We ran r2SCAN+U on CoWO3F2 (Cmcm) and found that its first moment of the normalized cobalt partial phonon density of states is 190 1/cm, its first moment of the normalized tungsten partial phonon density of states is 210 1/cm, its first moment of the normalized oxygen partial phonon density of states is 482 1/cm and its first moment of the normalized fluorine partial phonon density of states is 287 1/cm. When AgHgF4 (I4/mcm) is calculated with r²SCAN, the first moment of the normalized silver partial phonon density of states is 147 1/cm, the first moment of the normalized mercury partial phonon density of states is 92 1/cm and the first moment of the normalized fluorine partial phonon density of states is 249 1/cm. When In2(CN2)3 (R-3c) is calculated with r²SCAN, the first moment of the normalized indium partial phonon density of states is 153 1/cm, the first moment of the normalized carbon partial phonon density of states is 866 1/cm and the first moment of the normalized nitrogen partial phonon density of states is 593 1/cm. We ran r2SCAN+U on Sr2NiSbO6 (I4/m) and found that its first moment of the normalized strontium partial phonon density of states is 138 1/cm, its first moment of the normalized nickel partial phonon density of states is 269 1/cm, its first moment of the normalized antimony partial phonon density of states is 236 1/cm and its first moment of the normalized oxygen partial phonon density of states is 390 1/cm. When BiCdO2Cl (P21/m) is calculated with r2SCAN+rVV10, the first moment of the normalized bismuth partial phonon density of states is 115 1/cm, the first moment of the normalized cadmium partial phonon density of states is 121 1/cm, the first moment of the normalized oxygen partial phonon density of states is 402 1/cm and the first moment of the normalized chlorine partial phonon density of states is 142 1/cm. When BaAlSi4O3N5 (Cmc21) is calculated with r²SCAN, the first moment of the normalized barium partial phonon density of states is 80 1/cm, the first moment of the normalized aluminum partial phonon density of states is 477 1/cm, the first moment of the normalized silicon partial phonon density of states is 552 1/cm, the first moment of the normalized oxygen partial phonon density of states is 498 1/cm and the first moment of the normalized nitrogen partial phonon density of states is 651 1/cm. We ran r2SCAN+U on MnZr(AsO4)2 (I-4m2) and found that its first moment of the normalized manganese partial phonon density of states is 185 1/cm, its first moment of the normalized zirconium partial phonon density of states is 224 1/cm, its first moment of the normalized arsenic partial phonon density of states is 337 1/cm and its first moment of the normalized oxygen partial phonon density of states is 462 1/cm. We ran r²SCAN on Ba2YAg5S6 (C2/m) and found that its first moment of the normalized silver partial phonon density of states is 79 1/cm, its first moment of the normalized barium partial phonon density of states is 86 1/cm, its first moment of the normalized yttrium partial phonon density of states is 131 1/cm and its first moment of the normalized sulfur partial phonon density of states is 214 1/cm. We ran r²SCAN on CdBeS2 (Pna21) and found that its first moment of the normalized cadmium partial phonon density of states is 103 1/cm, its first moment of the normalized beryllium partial phonon density of states is 469 1/cm and its first moment of the normalized sulfur partial phonon density of states is 269 1/cm. We ran r²SCAN on Na3B3O5(OH)2 (Pnma) and found that its first moment of the normalized sodium partial phonon density of states is 200 1/cm, its first moment of the normalized hydrogen partial phonon density of states is 1746 1/cm, its first moment of the normalized boron partial phonon density of states is 893 1/cm and its first moment of the normalized oxygen partial phonon density of states is 515 1/cm. We ran r2SCAN+U on BaMn(BO3)2 (R-3) and found that its first moment of the normalized barium partial phonon density of states is 96 1/cm, its first moment of the normalized manganese partial phonon density of states is 343 1/cm, its first moment of the normalized boron partial phonon density of states is 878 1/cm and its first moment of the normalized oxygen partial phonon density of states is 499 1/cm. We ran r2SCAN+U on MnB2S4O16 (P21/c) and found that its first moment of the normalized manganese partial phonon density of states is 173 1/cm, its first moment of the normalized boron partial phonon density of states is 828 1/cm, its first moment of the normalized sulfur partial phonon density of states is 692 1/cm and its first moment of the normalized oxygen partial phonon density of states is 546 1/cm. We ran r²SCAN on Bi2P4O13 (C2/c) and found that its first moment of the normalized bismuth partial phonon density of states is 101 1/cm, its first moment of the normalized phosphorus partial phonon density of states is 640 1/cm and its first moment of the normalized oxygen partial phonon density of states is 507 1/cm. We ran r2SCAN+rVV10 on BaC2S2O6F6 (C2/c) and found that its first moment of the normalized barium partial phonon density of states is 93 1/cm, its first moment of the normalized carbon partial phonon density of states is 965 1/cm, its first moment of the normalized sulfur partial phonon density of states is 672 1/cm, its first moment of the normalized oxygen partial phonon density of states is 499 1/cm and its first moment of the normalized fluorine partial phonon density of states is 375 1/cm. We ran r2SCAN+U on ZnMnTi2O6 (R3) and found that its first moment of the normalized zinc partial phonon density of states is 161 1/cm, its first moment of the normalized manganese partial phonon density of states is 195 1/cm, its first moment of the normalized titanium partial phonon density of states is 321 1/cm and its first moment of the normalized oxygen partial phonon density of states is 433 1/cm. When Cu2O3 (Ia-3) is calculated with r²SCAN, the phonon band center is 341 1/cm, the first-moment Debye temperature is 654 K, the widest gap in the phonon density of states is 23 1/cm, the zero-point vibrational energy (ZPVE) is 63.4 meV/atom and the cV(298 K) is 0.558 J/(g K).